Formula & Symmetry & System & Method & Remark & Result \\
\hline
reactant complex of the gas-phase abstraction Ru(cymene)(tmm) + OH → Ru(cyclo[C(CH(CH3)2)CHCHC(CH2)CHCH])(tmm) + H2O & - & doublet; cymene: p-cymene, tmm: trimethylenemethane & PW6B95-D3(BJ)//ωB97X-D3(BJ) & not checked against measurements & enthalpy relative to the separated reactants at 298 K -140.1 kJ mol⁻¹ \\
F_O defect in amorphous In2O3 & - & O site originally coordinated by four In atoms at 2.12, 2.13, 2.26 and 2.36 Å & DD-PBE0 & a learned potential made the glass; not checked against measurements; one site in one model & O vacancy filling energy relative to ½F2 (q = 0 empty, q = +1 filled, EF at the CBM, negative if exothermic) -4.40 eV; O vacancy filling energy relative to ½F2 (q = +2 empty, q = +1 filled, EF at the CBM, negative if exothermic) -4.49 eV \\
gaseous AsO⁻ & - & triplet, anion of: arsenic monoxide & r2SCAN-D4//ωB97X-D3(BJ) & the singlet is spin-contaminated, so the true gap is probably about twice this & singlet–triplet electronic energy gap (ES − ET) 0.24 eV \\
amorphous phase of In-Ga-Zn-O with 1:1:2 cation stoichiometry & - & O atom (neighbours Ga at 1.91 Å (which has 5 O), Zn at 1.92 Å (4 O), In at 2.09 Å (6 O), Zn at 2.43 Å (5 O)), defect-free quenched configuration #3, spectral broadening 1 eV, measured ZnO peak used as the energy calibration standard & r2SCAN with half a core hole & not checked against measurements; a learned potential made the glass & maximum cross-section σ_max of the 1st of 4 O K-edge absorption peaks 0.82 Mb; cross section at the 2nd of 4 maxima in the O K-edge NEXAFS 0.73 Mb; O K-edge NEXAFS cross section at the 3rd of 4 maxima 1.15 Mb; O K-edge XAS intensity at the top of peak 4 of 4 (as a cross section) 0.43 Mb \\
V3B2 & No. 127 & crystal structure from r2SCAN & r2SCAN + Boltzmann transport with a constant relaxation time & this method missed its lab check on Hall coefficients for a constant mean free path & ordinary Hall coefficient R0 at 295 K in a weak field parallel to a (negative for electron-like carriers) 1.91 ×10⁻¹⁰ m³/C; ordinary Hall resistivity per unit field ρH/B at 295 K for weak B along c (negative for electron-like conduction) 3.16 ×10⁻¹⁰ m³/C; orientationally averaged weak-field ordinary Hall coefficient at 295 K 2.33 ×10⁻¹⁰ m³/C \\
aqueous [VO(C2H5NO2)(OH)2(H2O)2]⁺ & - & distorted octahedral, singlet, ligand bound by 1 carboxyl O, protonated at amine N; ligand, in any protonation state: glycinate & ωB97M-V/SMD//B3LYP-D4 with no outer waters & - & highest occupied orbital eigenvalue εH -10.658 eV; LUMO energy (may be a diffuse state) -0.745 eV; solvation free energy (continuum model) -437.5 kJ mol⁻¹; μ (center-of-mass origin) 21.46 D \\
aqueous cleavage of the Si-O bond of SiF2-O in the ring SiF2O(SiH2O)4 (a cluster model of SiO2) by H3PO4 & - & 3 added explicit waters, c(etchant) = 1 mol/L, along the associative path & ωB97M-V/C-PCM//B3LYP-D4 & this method missed its lab check & Gibbs free energy of the reactant complex relative to the separated reactants at 25 °C 27.4 kJ mol⁻¹; Gibbs free energy change at 25 °C from the separated reactants to transition state 1 (Si-O bond-forming step) 29.2 kJ mol⁻¹; Gibbs free energy at 25 °C of adduct intermediate Int1 referenced to the infinitely separated reactants 29.2 kJ mol⁻¹; second-intermediate free energy referenced to the free reactants (adduct, 25 °C) 51.9 kJ mol⁻¹; Gibbs free energy of TS3 (Si-O bond cleavage) relative to the separated reactants at 25 °C 55.5 kJ mol⁻¹; ΔG of the product complex vs. separated reactants (25 °C) 54.5 kJ mol⁻¹ \\
amorphous phase of In-Ga-Zn-O with 4:2:3 cation stoichiometry & - & O atom (bonded to 2 In and 1 Zn; 3.29 Å from the defect) at an O vacancy (charge +2; the missing O was bonded to 1 In, 1 Ga and 1 Zn; nearest metals Zn at 2.2 Å, In at 2.2 Å, Ga at 2.3 Å, Zn at 3.3 Å and In at 3.4 Å) & HSE06 on r2SCAN geometries & such values missed their lab check; a learned potential made the glass & ¹⁷O quadrupole coupling constant (C_Q) 5.12 MHz \\
the gas-phase dissociation OsOF → OsF + O & - & - & PBE0-D3(BJ)//ωB97X-D3(BJ) & not checked against measurements; includes a large, rough spin-orbit shift & ΔE_diss(0 K) 5.85 eV \\
fcc Cu symmetric tilt Σ5 (210)/[001] GB with Pd solute & - & areal solute density 1/0.86 nm⁻² & PBEsol & only its sign in r2SCAN was checked against measurements & Δ(2γ_int) per solute atom in the Rice-Wang model, solute in the as-cleaved position (negative = embrittling) 0.36 eV \\
aqueous-phase [Ge(C2O4)(OH)2(H2O)2] & - & octahedral, singlet, ligand bound by 2 carboxyl O; ligand, in any protonation state: oxalate & ωB97M-V/SMD//B3LYP-D4 with 12 explicit outer waters & - & total intrinsic atomic orbital (IAO) charge on the outer waters 0.23 e \\
CH2OH adsorbate on Ru(10-11) & - & - & r2SCAN+rVV10//rev-vdW-DF2 & the same calculation in rev-vdW-DF2 missed its lab check & E_form (ref. CH4(g), H2O(g), H2(g)) 0.51 eV \\
Ga(NMe2)3 adsorbed on bare wurtzite ZnO(10-10) & - & non-dissociative adsorption, θ = 0.75 nm⁻² & r2SCAN+rVV10 & not checked against measurements; counts from the monomer, though the vapour can be largely dimers & Ead (negative values indicate attraction to the surface) -3.46 eV \\
abstraction Ga(C2H5)3(g) + H(g) → Ga(C2H4)(C2H5)2(g) + H2(g) & - & - & transition-state theory with Eckart tunneling on PBE0-D3(BJ)//ωB97X-D3(BJ) & - & decadic logarithm of the reaction rate constant in cm³ per molecule per second at 100 °C in the high-pressure limit -11.9; decadic logarithm of the reaction rate constant in cm³ per molecule per second at 200 °C in the high-pressure limit -11.7; decadic logarithm of the reaction rate constant in cm³ per molecule per second at 300 °C in the high-pressure limit -11.5; decadic logarithm of the reaction rate constant in cm³ per molecule per second at 400 °C in the high-pressure limit -11.3 \\
H interstitial in 3:1:2 (In:Ga:Zn) amorphous In-Ga-Zn oxide & - & - & DD-PBE0 & a learned potential made the glass; not checked against measurements; leaves out levels buried in the valence band; some of its traps are shallow in r2SCAN, and may ionise in a larger cell & standard deviation over sites of the filled Kohn-Sham defect level (charge -1, as a hydroxyl beside two trapped electrons) 0.39 eV \\
a-InGaZnO4 at a low density of 4.75 g/cm³ & - & Zn atom (bonded to 3 O at 1.80 to 1.97 Å), defect-free, melt-quenched sample 6 & r2SCAN with semicore states & such values missed their lab check; a learned potential made the glass & ⁶⁷Zn quadrupole coupling C_Q (eQV_zz/h) 54.6 MHz \\